Simulation summary

We ran HSE06 on r2SCAN geometries on an O atom (bonded to 1 In and 2 Zn; 2.60 Å from the defect) at an O vacancy holding one H (charge -1; as H on metal; the missing O was bonded to 2 In and 2 Zn; nearest metals Zn at 1.8 Å, In at 1.8 Å, Zn at 2.3 Å, In at 2.3 Å and Zn at 3.3 Å) in amorphous In-Zn-O with In:Zn = 2:1 (remark: such values missed their lab check; a learned potential made the glass; the structure isn't a minimum in HSE06; it may ionize in a larger cell; metals trap two of the electrons, and in HSE06 such forms are almost never as stable as charge +1) and found that its quadrupole coupling C_Q of ¹⁷O is 3.81 MHz.
When the splitting of Al(CH3)2* into Al(CH3)* and CH3* on the NiAl(100) surface with aluminum as the outermost layer is calculated with rev-vdW-DF2, the Al-C distance in the transition state (breaking bond) is 2.98 Å, the magnitude of the transition state's imaginary frequency (rigid slab) is 32 cm-1 and the zero-point correction to the forward barrier is 0.00 eV.
We ran PBEsol on HSE06 geometries on Hf on Al's site next to N on O's site in α-Al2O3 (space group R-3c) (charge +1, spin 1/2, about C1 symmetry, nucleus: Hf with 5 O at 1.97 to 2.14 Å and 1 N at 2.16 Å, part of the defect, 2.16 Å from the atom with the most spin) and found that its net spin on the atom (in its Voronoi cell) is 0.014 electrons.
We ran rev-vdW-DF2 on the reaction W((CH3)3CN)* → W(CH3C(CH2)(CH3)N)* + H* on W(110) (remark: the barrier may be too low, as DFT didn't follow the whole path) and found that its magnitude of the transition state's imaginary frequency (rigid slab) is 868 cm-1, its net Bader charge on the adsorbate in the transition state is -1.09 e and its zero-point correction to the forward barrier is -0.13 eV.
When zinc telluride (space group F-43m) (under (111)[11-2] shear, all other stress components relaxed) is calculated with RPBE (remark: not checked against measurements; another distortion may set in much earlier), the engineering shear strain at the peak stress is 50.7 %.
We ran harmonic transition-state theory on rev-vdW-DF2 on the Ni(CH2CHCH2)2* → Ni(CH2CHCH2)(CH2CHCH)* + H* step on Ni-terminated δ-Ni2Si (100) (indexed with b < a < c) bearing a precoverage of 22.9 Ni per square nanometre (in-plane cell area 1.05 nm²) (remark: this method missed its lab check on clean surfaces' barriers; close to its periodic image, so may depend on the cell's size; an adsorbed state may be short-lived; the program warned about an electronic state; may be too fast, as any rise to the separated fragments isn't counted) and found that its log10 of the forward rate constant in s⁻¹ (200 °C) is 10.1, its log10 of the forward rate constant in s⁻¹ (300 °C) is 10.5 and its log10 of the forward rate constant in s⁻¹ (400 °C) is 10.8.
We ran PBEsol on HSE06 geometries on the C–F complex (C_Si–F_C) in 4H-silicon carbide (4H polytype, charge 0, spin 1/2, on the hexagonal site of Si and the quasi-cubic site of C, about Cs symmetry, nucleus: C with 1 C at 1.57 Å and 3 Si at 1.90 to 1.95 Å, 1.57 Å from the atom with the most spin, mean of 2 alike) and found that its isotropic ¹³C hyperfine coupling a is -10.6 MHz, its axial ¹³C hyperfine coupling b (A∥ = a + 2b) is 2.19 MHz and its net spin on the atom (in its Voronoi cell) is 0.026 electrons.
When intact adsorbed SiH3Cl on bare (100) face of TiN (surface coverage 0.86 nm⁻²) is calculated with r2SCAN on r2SCAN+rVV10 geometries (remark: at best metastable, as a reacted form is lower), the work function with the adsorbate is 3.88 eV.
When a N-on-B antisite defect (N_B) in c-boron nitride (spin state with total moment 1 μB for defect charge +1 and 0 μB for defect charge 0) is calculated with HISS (remark: such values missed their lab check), the relaxation energy (charge +1, from the geometry of charge 0) is 1.06 eV, the Huang Rhys factor (charge +1, from the geometry of charge 0) is 10, the effective phonon energy (charge +1, along the +1/0 configuration coordinate) is 96 meV, the relaxation energy (charge 0, from the geometry of charge +1) is 1.03 eV, the Huang Rhys factor (charge 0, from the geometry of charge +1) is 12 and the effective phonon energy (charge 0, along the +1/0 configuration coordinate) is 83 meV.
When Ru/1T-HfSe2 monolayer (single adatom) is calculated with transition-state theory on r2SCAN+rVV10 (remark: this method missed its lab check on barriers; the search for paths was incomplete; assumes that the spin changes freely along the path; the prefactor is assumed, and may be tenfold off), the rate per path of hopping in the easiest direction (25 °C) is 0.00059 s⁻¹, the rate per path of hopping in the easiest direction (100 °C) is 1.2 s⁻¹, the rate per path of hopping in the easiest direction (250 °C) is 8000 s⁻¹ and the rate per path of hopping in the easiest direction (400 °C) is 1.1e+06 s⁻¹.
We ran PBE0-D3(BJ)//ωB97X-D3(BJ) on the gas-phase abstraction MoCp2Cl2 + SiCl3 → MoCp2Cl + SiCl4 (remark: the same calculation in ωB97M-V missed its lab check on transition metals' reaction enthalpies) and found that its reaction enthalpy at 298 K is -163.2 kJ/mol.
We ran rev-vdW-DF2 on one Sr atom on free-standing monolayer 1H-NbS2 with two S vacancies, one in each face and as close as they can be (where it lands, in a periodic sheet of 46 atoms) and found that its work function (on the atom's side) is 4.84 eV.